[optB88-vdW//rev-vdW-DF2] acac adsorbed on Rh(111), acac: acetylacetonate (remark: the same calculation in rev-vdW-DF2 missed its lab check): E_form (ref. CH₄(g), H₂O(g), H₂(g)) = 4.01 eV
[RPBE//rev-vdW-DF2] CH2C(C)C(CHC)CHCHCC adsorbed on Ru(10-11) (remark: the same calculation in rev-vdW-DF2 missed its lab check): reaction energy of formation from gaseous CH₄ and gaseous H₂ = 12.52 eV
[RPBE//rev-vdW-DF2] RuCl adsorbed on Al-terminated RuAl(100) precovered with 5.6 C per nm², 1.07 nm² cell (remark: the same calculation in rev-vdW-DF2 missed its lab check on clean surfaces; the surface itself rearranges; the layer rearranges into a higher form than its reference, and a lower one may exist): E_f [reference phases: Ru(s), HCl(g), H₂(g)] = -1.16 eV, ΔE_ads relative to the clean surface (positive = weaker adsorption) = -0.50 eV
[HSE] N on O's site in amorphous InGaZnO4 of low density (5.53 g/cm³), at an O site originally bonded to Ga at 1.90 Å, In at 2.25 Å, In at 2.25 Å, In at 2.32 Å, Fermi level at the conduction band minimum, against ½N2 and ½O2 (remark: a learned potential made the glass; not checked against measurements, and a related check on crystals missed; a single hole may be bound too weakly; one site in one model): formation energy of the defect in the 0 charge state = 4.85 eV
[optB88-vdW//rev-vdW-DF2] Ir(PF₃)₄ adsorbed on the Ir(111) surface (remark: the same calculation in rev-vdW-DF2 missed its lab check; some starts fell apart, so it may be short-lived): E_form using solid Ir and HF, PH₃ and H₂ gases as references = -9.38 eV
[r²SCAN+rVV10//rev-vdW-DF2] Al(Me-amd)I adsorbed on Al/Ni-terminated NiAl(110), Me-amd: N,N'-dimethylacetamidinate (remark: the same calculation in rev-vdW-DF2 missed its lab check): formation energy referenced to solid Al and gas-phase CH₄, NH₃, HI and H₂ = 1.04 eV
[HSE06 (relaxed in HSE06)] N dopant at the O site of amorphous In-Ga-O with cation ratio In:Ga = 1:1, at an O site originally bonded to In at 2.05 Å, In at 2.06 Å, In at 2.09 Å, Fermi level at the conduction band minimum, against ½N2 and ½O2 (remark: a learned potential made the glass; not checked against measurements, and a related check on crystals missed; one site in one model): formation energy of the defect in the +1 charge state = 4.97 eV, formation energy of the defect in the 0 charge state = 4.64 eV, formation energy of the defect in the -1 charge state = 4.18 eV
[rev-vdW-DF2] MoONCl* on the Mo/N-terminated β-Mo₂N(001) surface (remark: this method missed its lab check): formation energy referenced to solid Mo and gas-phase HCl, NH₃, H₂O and H₂ = -2.66 eV
[optB88-vdW//rev-vdW-DF2] cyclic CCHCHCHCHCH adsorbed on the Mo(111) surface (remark: the same calculation in rev-vdW-DF2 missed its lab check): reaction energy of formation from gaseous CH₄ and gaseous H₂ = 5.19 eV
[HSE] oxygen vacancy in amorphous In–Zn–O (In:Zn = 2:1), mean over 7 sites with 3 In + 1 Zn around the O site, Fermi level at the conduction band minimum, against ½O2 (remark: a learned potential made the glass; not checked against measurements): formation energy of the defect in the +2 charge state = 1.83 eV
[rev-vdW-DF2] SiCl adsorbed on the Si-terminated (112) surface of tetragonal MoSi₂ precovered with Si at 7.3 nm⁻², 1.24 nm² cell (remark: this method missed its lab check on clean surfaces; the surface itself rearranges; the layer rearranges into a lower form than its reference; the search may have missed a lower arrangement of the layer): E_form (ref. SiH₄(g), HCl(g), H₂(g)) = -1.03 eV, ΔE_ads relative to the clean surface (positive = weaker adsorption) = 0.07 eV
[optB88-vdW//rev-vdW-DF2] CHCHCHCHCHC adsorbed on N/Ti-terminated TiN(100) (remark: the same calculation in rev-vdW-DF2 missed its lab check): reaction energy of formation from gaseous CH₄ and gaseous H₂ = 8.30 eV
[r²SCAN] N_O in amorphous In-Ga-Zn-O (In:Ga:Zn = 1:3:2), at an O site originally bonded to Ga at 1.89 Å, Zn at 1.99 Å, Zn at 1.99 Å, Zn at 2.00 Å, Fermi level at the conduction band minimum, against ½N2 and ½O2 (remark: a learned potential made the glass; not checked against measurements, and a related check on crystals missed; one site in one model): formation energy of the defect in the +1 charge state = 5.57 eV, formation energy of the defect in the -1 charge state = 4.10 eV
[rev-vdW-DF2] CH₃CHCH₃ on Si-terminated NiSi₂(111) (remark: this method missed its lab check): reaction energy of formation from gaseous CH₄ and gaseous H₂ = 0.96 eV
[RPBE//rev-vdW-DF2] CH₃N(CH₂)CHCH(O)N(CH₃)CH₃ adsorbed on the Co(0001) surface (remark: the same calculation in rev-vdW-DF2 missed its lab check): formation energy relative to CH₄(g), NH₃(g), H₂O(g) and H₂(g) = 9.73 eV
[HSE] interstitial chlorine in amorphous indium gallium zinc oxide (In:Ga:Zn = 3:1:1), at a site where it rests at charge -1 as a chloride ion, with Cl bonded to Ga at 2.35 Å, Ga at 2.68 Å, Fermi level at the conduction band minimum, against ½Cl2 (remark: a learned potential made the glass; not checked against measurements; one site in one model): formation energy of the defect in the -1 charge state = 0.22 eV